r2SCAN+rVV10 gives the reaction W-O + HCl → W-Cl + H-O of one molecule with one W-O bond in amorphous-phase WO3 (one bond chosen as representative, 1.93 Å long, coordination 6 O at the attacked W and 2 W at the leaving O, angle at that O 109°) (remark: this method missed its lab check on reaction energies; a learned potential made the glass; its cells are open ones, with large voids; the search is unsure in glasses with a metal; the attacked bond doesn't fully break) a reaction energy ΔE referenced to the isolated molecule and the bare glass, negative if favorable of 0.00 eV.

harmonic transition-state theory on r2SCAN+rVV10//rev-vdW-DF2 predicts that the reaction Ni(CH3NC(CH3)NCH2)* → Ni* + CH3NC(CH3)NCH2* on Ni/Si-terminated NiSi(010) (axes b < a < c) (remark: the same calculation in rev-vdW-DF2 missed its lab check on barriers; the barrier may be far too high, as the top wasn't joined to the reactant; no saddle, as the path falls straight to the products) has a decadic logarithm of the forward rate coefficient in s⁻¹ at 200 °C of 7.5, a decadic logarithm of the forward rate coefficient in s⁻¹ at 300 °C of 8.3, a decadic logarithm of the forward rate coefficient in s⁻¹ at 400 °C of 8.8 and a log10 of the reverse rate constant in s⁻¹ at 300 °C, per site at unit coverages of 7.8.

rev-vdW-DF2 gives the reaction Rh(EtCp)(cod)* + O* → Rh(cyclo[C(CHCH3)CHCHCHCH])(cod)* + OH* on Rh(100) (cod: 1,5-cyclooctadiene) (remark: this method puts whole depositions too far uphill; an adsorbed state has a lower form, perhaps behind a barrier; an adsorbate's ring lies on the surface, and has nearly left its metal) an energy of reaction with all species adsorbed separately of -2.08 eV.

HSE06 ΔSCF on r2SCAN+rVV10 geometries gives a surface Hf atom (bonded to 6 O, and to Br of the adsorbate; 1.9 Å below the adsorbate-free surface's top heavy atom) beside intact adsorbed Br2 on (-111)-oriented monoclinic HfO2 after surface hydroxylation (2.3 × 10¹⁴ terminal and 2.3 × 10¹⁴ bridging OH groups/cm²) (at a coverage of 0.76/nm²) (remark: its lab check passed, but had no case like this; less sure for a transition metal in a compound) a binding energy offset of the hafnium 4f7/2 photoemission peak from the substrate's own peak of 0.19 eV.